CaIn2P2 (P63/mmc) by HSEsol → computed energy band gap 1.1 eV
MgBe2P2 (P-3m1) by DFT-HSE06 → computed energy band gap 1.3 eV
Sr3Ca2PtCd2 (Fmmm) by DFT-r2SCAN → computed energy band gap 0.0 eV
Rb2LiAs7 (R3) by HSEsol → computed energy band gap 2.2 eV
CsAuSe (Cmcm) by DFT-HSE06 → computed energy band gap 2.6 eV
PCl4 (P21) by r²SCAN+rVV10 → computed energy band gap 2.5 eV
NiHf2Te2 (I4/mmm) by r²SCAN+rVV10 → computed energy band gap 0.0 eV
Tl3MnFeS4 (P1) by DFT-r2SCAN → computed energy band gap 1.2 eV